We ran RPBE//rev-vdW-DF2 on SiH3N(C(CH3)(NCH(CH3)2))(CH(CH3)2) adsorbed on Co/Si-terminated CoSi2(110) (remark: the same calculation in rev-vdW-DF2 missed its lab check; a lower, chelated state may have been missed; some starts fell apart, so it may be short-lived) and found that its adsorption energy (negative if bound) is 1.52 eV.

We ran r2SCAN+rVV10 on hexafluoroacetylacetone (enol) adsorbed on bare monoclinic HfO2(001) (not dissociated, surface concentration 0.95E14 cm-2) (remark: not checked against measurements; the surface is metastable, as it has a lower form; at best metastable, as a reacted form is lower in r2SCAN+rVV10; a bond of the surface opens) and found that its adsorption energy (negative if bound) is -3.51 eV.

We ran optB88-vdW//rev-vdW-DF2 on a single I atom bound to the Si-terminated tetragonal WSi2(112) slab already carrying 6.4 Br adatoms per nm² (slab area 1.24 × 10⁻¹⁴ cm² per cell) (remark: the same calculation in rev-vdW-DF2 missed its lab check on clean surfaces; the surface itself rearranges; the layer rearranges into a higher form than its reference, and a lower one may exist; the layer has a lower arrangement that the search missed) and found that its adsorption energy (negative if bound) is -2.13 eV and its change in adsorption energy from the clean surface (positive if weaker) is 0.62 eV.

When AsH3 adsorbed on an amorphous Al2O3 surface carrying 7.2 F per nm² (not dissociated, surface concentration 0.90E14 cm-2) is calculated with RPBE-D3//r2SCAN+rVV10 (remark: not checked against measurements; one small patch, and a learned potential made the glass; the surface is metastable, as it has a lower form), the adsorption energy (negative if bound) is -0.66 eV.